First-principles data

formula & space group & system & method & remark & ΔH$_{f}$ [eV/atom] \\
\hline
H6 Li3 Re1 & No. 225 & - & PET-OMat-S (machine-learned potential) & - & -0.1 \\
RbZnCoH6 & P312 & - & RPA@r²SCAN & doubtful: it includes the strain energy of another functional's geometry & -0.1 \\
Ni4 Pt1 Sr1 & No. 187 & - & SevenNet-l3i5 (machine-learned potential) & - & -0.2 \\
Au2 Cu3 In2 Ni1 & No. 38 & - & MS-PBEl & doubtful: it includes the strain energy of another functional's geometry & -0.1 \\
Ti6Al2C & Fm-3m & - & MACE-MPA-0 (machine-learned potential) & - & -0.5 \\
Cs2 Cu2 Hf1 Se4 & No. 1 & - & r2SCAN & - & -1.1 \\
TaPtSi & F-43m & - & vdW-DF-cx & - & -0.3 \\
Al1 Ga1 In5 P7 & No. 160 & - & r2SCAN & - & -0.4 \\
Co7 Fe2 Mn5 & No. 123 & - & PBEsol & - & 0.0 \\
O4 P1 Sc1 & No. 63 & - & RPA@r²SCAN & - & -3.1 \\
Mo1 Se3 Te3 W2 & No. 156 & - & HSE06 & doubtful: it includes the strain energy of another functional's geometry & -0.2 \\
Co4 Cu1 In3 & No. 156 & - & PBEsol & - & 0.4 \\
CsCdBiBr6 & P312 & - & PET-OMAD-S (machine-learned potential) & - & -1.2 \\
CdGa4P4Se & Cm & - & r2SCAN & - & -0.5 \\
Al2 N1 P1 Ti6 & No. 12 & - & PET-OMat-S (machine-learned potential) & - & -0.8 \\
Co8 Ta1 Ti1 W2 & No. 156 & - & MACE-MPA-0 (machine-learned potential) & - & -0.1 \\
Ti3Au & P4/mmm & - & PET-OMAD-S (machine-learned potential) & - & -0.2 \\
La4AgAuPb4 & Cm & - & PBEsol & - & -0.6 \\
Lu2 S1 Se2 & No. 12 & C2/m-ordered & PBEsol+D3(BJ) & doubtful: it includes the strain energy of another functional's geometry & -1.9 \\
In5GaAs6 & P3m1 & - & r2SCAN & - & -0.4 \\
Rh1 Ru7 & No. 225 & - & MACE-MPA-0 (machine-learned potential) & - & 0.1 \\
NOCl & Pnma & - & r²SCAN+D3(BJ) & - & -0.1 \\
Ca2Cu3Ga & R-3m & - & BEEF-vdW & - & -0.2 \\
Co2 Mn1 Ni1 & No. 123 & - & MS1 & doubtful & -0.1 \\